Simulation summary

* C₁₄H₁₀N₆S₄Zn (space group No. 18): r²SCAN+rVV10 mean Bader charge (Zn) 1.38 e, mean Bader charge (C) 0.31 e, mean Bader charge (N) -1.42 e, mean Bader charge (H) 0.22 e, mean Bader charge (S) 0.17 e